DFT results

According to r2SCAN+rVV10, AcGaSe2 [P21/m, #11] has a formation energy per atom of -1.60 eV per atom. According to DFT-r2SCAN, B4Cr3Nb2 [P21/c, #14] has a formation energy per atom of -0.58 eV per atom.